Formula & Space group & System & Theory & Computed band gap [eV] & experiment \\
\hline
altaite (lead(II) telluride) & - & - & GGA-PBEsol & 0.65 & band gap = 0.31 eV (direct) \\
tetragonal Mn4Fe8CoNi3 & I4mm, #107 & - & r²SCAN & 0.00 & - \\
orthorhombic GaAl2Sb2As & Imm2, #44 & (100) face, thickness t = 8.6 Å & HSE06@PBE & 1.52 & - \\
CoAl6 & C2/m & (100) surface, 8.6 Å film & r²SCAN & 0.00 & - \\